gaseous TaCl5(PMe3), name: pentachloro(trimethylphosphine)tantalum by ωB97M-V//ωB97X-D3(BJ) (remark: not checked against measurements) => vertical ionization energy 9.69 eV, adiabatic ionization energy 8.86 eV, vertical electron affinity 2.05 eV, adiabatic electron affinity 2.39 eV, anion vertical detachment energy 2.69 eV
gaseous MoF(NH2), name: amidofluoromolybdenum by ωB97M-V//ωB97X-D3(BJ) (remark: not checked against measurements) => vertical ionization energy 7.96 eV, adiabatic ionization energy 7.69 eV, vertical electron affinity 0.72 eV
gaseous GeMe3(NCO), name: (isocyanato)trimethylgermane by B2GP-PLYP-D3(BJ)//ωB97X-D3(BJ) (remark: not checked against measurements) => vertical ionization energy 10.19 eV, adiabatic ionization energy 9.46 eV
gaseous TiF(NH2), name: amidofluorotitanium by B2GP-PLYP-D3(BJ)//ωB97X-D3(BJ) (remark: not checked against measurements) => vertical ionization energy 7.18 eV, adiabatic ionization energy 7.02 eV
gaseous HfCpMe, name: (cyclopentadienyl)(methyl)hafnium by CCSD(T)//ωB97X-D3(BJ) (remark: not checked against measurements) => vertical ionization energy 6.41 eV, adiabatic ionization energy 6.10 eV, vertical electron affinity 0.53 eV, adiabatic electron affinity 0.57 eV, anion vertical detachment energy 0.56 eV
gaseous Mo(allyl)2, name: bis(allyl)molybdenum by B2GP-PLYP-D3(BJ)//ωB97X-D3(BJ) (remark: not checked against measurements; a ground state's spin is unsure) => vertical ionization energy 6.89 eV, adiabatic ionization energy 6.35 eV, vertical electron affinity 0.24 eV, adiabatic electron affinity 0.75 eV, anion vertical detachment energy 1.41 eV
gaseous AlH(OH)2, name: hydridodihydroxoaluminium by r2SCAN-D4//ωB97X-D3(BJ) (remark: not checked against measurements) => vertical ionization energy 11.02 eV
gaseous SiH(OEt)3, name: triethoxysilane by r2SCAN-D4//ωB97X-D3(BJ) (remark: not checked against measurements) => vertical ionization energy 9.34 eV, adiabatic ionization energy 9.03 eV